First-principles data

We ran DFT (PBEsol) on the (11-20) surface of LaNiO6I (P312) (10.4 Å film) and found that its electron affinity χ is 5.43 eV.
When the (11-20) surface of In2Al2P3As (P3m1) (4.0 Å film) is calculated with sX-LDA, the electron affinity χ is 3.75 eV.
When CdZnO2(010) surface (Pna21, no. 33) (13.7-Å-thick slab) is calculated with r2SCAN+D3(BJ)-ATM, the electron affinity χ is 5.09 eV.
When a sheet of VTeSe4 is calculated with DFT (PBEsol), the electron affinity χ is 4.81 eV.
We ran r2SCAN meta-GGA on a neutral Sn-on-Se antisite (next to 2 Ge and 1 Sn) in a sheet of Ge6SnSe8 (30-atom cell) and found that its electron affinity χ is 4.51 eV.
When NiBiO4(110) surface (I41md, no. 109) (9.5-Å-thick slab) is calculated with HISS (remark: doubtful: this k-mesh is coarse for a metal), the electron affinity χ is 6.56 eV.
When Ba2CaRuO6(110) surface (Fm-3m, no. 225) (5.9-Å-thick slab) is calculated with DFT (PBEsol) (remark: not the ground state), the electron affinity χ is 3.53 eV.
When InGa3PAs3(010) surface (P1, no. 1) (8.1-Å-thick slab) is calculated with optPBE-vdW, the electron affinity χ is 4.05 eV.
We ran r2SCAN meta-GGA on ScSnO2(11-20) surface (R-3m, no. 166) (6.4-Å-thick slab) and found that its electron affinity χ is 3.58 eV.
When BaSr3S4(110) surface (P4/mmm, no. 123) (12.2-Å-thick slab) is calculated with PBEsol+D3(BJ), the electron affinity χ is 1.72 eV.
When a sheet of Pt3TeS2Se3 (Cm) (2 layers) is calculated with HSE12 (remark: doubtful), the electron affinity χ is 4.00 eV.
When AlSiP3(100) surface (Pnma, no. 62) (11.7-Å-thick slab) is calculated with MS0 (remark: doubtful: the cells may differ in a second way, such as a distortion that only some of them made, so their differences needn't come from the stated change), the electron affinity χ is 4.92 eV.
We ran DFT (PBEsol) on Cs2LiCrBr6(10-10) surface (P-3m1, no. 164) (12.9-Å-thick slab) and found that its electron affinity χ is 3.57 eV.
When a sheet of HfSn2S2Se4 is calculated with HISS, the electron affinity χ is 5.31 eV.
We ran AM05 on the (11-20) surface of Cd3HgS2Te2 (P3m1) (10.9 Å film) and found that its electron affinity χ is 3.99 eV.
We ran HISS+SOC on YAgSnTe3(010) surface (P21/m, no. 11) (8.5-Å-thick slab) and found that its electron affinity χ is 4.15 eV.
We ran HSE06 hybrid DFT on the (11-20) surface of Li2UN2 (P-3m1) (3.4 Å film) (remark: doubtful) and found that its electron affinity χ is 2.09 eV.
We ran HISS on SrAuAs(11-20) surface (P63/mmc, no. 194) (8.9-Å-thick slab) and found that its electron affinity χ is 3.02 eV.
We ran HSE06 hybrid DFT on GaAlNAs(110) surface (Pmn21, no. 31) (12.6-Å-thick slab) and found that its electron affinity χ is 5.01 eV.
We ran SCAN on bismuth tantalate(010) surface (Cm, no. 8) (7.9-Å-thick slab) and found that its electron affinity χ is 3.43 eV.
When K4HgP2(11-20) surface (R-3m, no. 166) (8.4-Å-thick slab) is calculated with WC, the electron affinity χ is 1.65 eV.
When Al2PAs(110) surface (I-42d, no. 122) (9.8-Å-thick slab) is calculated with HISS, the electron affinity χ is 4.45 eV.
When MgZn2Te3(100) surface (I-4m2, no. 119) (6.5-Å-thick slab) is calculated with HISS, the electron affinity χ is 3.33 eV.
We ran r2SCAN meta-GGA on hexagonal potassium bismuthide(0001) surface (P63/mmc, no. 194) (16.3-Å-thick slab) and found that its electron affinity χ is 1.85 eV.
When BeCN2(100) surface (I-4m2, no. 119) (5.9-Å-thick slab) is calculated with DFT-LDA, the electron affinity χ is 2.02 eV.
We ran r2SCAN meta-GGA on the (001) surface of MgZrTiO5 (C2/m) (10.2 Å film) and found that its electron affinity χ is 3.62 eV.
When BaSrAgBi(110) surface (F-43m, no. 216) (5.7-Å-thick slab) is calculated with r2SCAN+SOC, the electron affinity χ is 2.55 eV.
We ran DFT (PBEsol) on chalcopyrite silver indium selenide(110) surface (4.3-Å-thick slab) and found that its electron affinity χ is 4.04 eV.
When MgHg2Te3(010) surface (Imm2, no. 44) (13.8-Å-thick slab) is calculated with HSEsol, the electron affinity χ is 4.29 eV.
We ran HSE06 hybrid DFT on NbCuTe2(010) surface (P21/m, no. 11) (3.8-Å-thick slab) and found that its electron affinity χ is 4.15 eV.
We ran LDA+SOC on a (100) slab of RbMgAgTe2 (thickness ~9 Å, Se replacing the outermost Te atoms) and found that its electron affinity χ is 3.16 eV.
When CsTlCu2Cl4(010) surface (I222, no. 23) (11.9-Å-thick slab) is calculated with DFT-LDA, the electron affinity χ is 2.84 eV.